gaseous Ir(CO)3(NO)⁻, doublet, anion of: tricarbonyl(nitrosyl)iridium; ωB97X-D3(BJ); widest C–Ir–N angle: 132 °